{"compound": "SiO2 on the {0001} faces of 4H-SiC", "system": "C vacancy (charge -2; 6.4 Å into the 4H-SiC from the interface at the Si face (0001) of 4H-SiC; nearest its centre are Si at 1.2 Å, Si at 1.9 Å and Si at 1.9 Å) in a stack", "method": "PBEsol on HSE06 geometries", "remark": "atoms' shifts narrowly missed their lab check; one small model of the interface", "initial-state C 1s binding-energy shift caused by the defect (mean over 5 atoms 3.2 Å from the defect's centre) [eV]": -0.89, "initial-state Si 2p binding-energy shift caused by the defect (one atom 3.2 Å from the defect's centre) [eV]": -0.92}